Crystal  Case  Method  Bader atomic charge Q(Hf) of the reacting atom in the transition-state structure [e]  Bader atomic charge Q(Si) of the reacting atom in the transition-state structure [e]  Bader atomic charge Q(H) of the reacting atom in the transition-state structure [e]
hydroxylated monoclinic HfO2(-111) with 2.3 terminal and 2.3 bridging OH/nm²  reaction O-Si(OEt)3* + H2O → O-Si(OH)(OEt)2* + EtOH (co-reactant's ligand exchange; following O-H* + Si(OEt)4 → O-Si(OEt)3* + EtOH; the grafted Si is bonded to two O of the surface), 1.31 nm² supercell  r2SCAN+rVV10  2.75  3.31  0.64